Q: What does MACE-MPA-0 (machine-learned potential) give for NaSn3 (Pm-3m)?
A: The formation energy per atom is -0.11 eV/atom.

Q: What does PBEsol give for CSiTaTi (R3m)?
A: The N(E) within ~0.2 eV of EF is 0.570 states/eV per atom and the mean magnitude of the group velocity on the Fermi surface is 4.513 10⁵ m/s.

Q: What does MS2 give for ClFNa6O8Se2 (Fm-3m)?
A: The theoretical electronic band gap is 4.39 eV.

Task: estimate the HSE06+D3(BJ) result for AsB3Sb2 (Imm2) (+1.5% biaxial strain in the (001) plane, other dimensions held).
Answer: theoretical electronic band gap 1.26 eV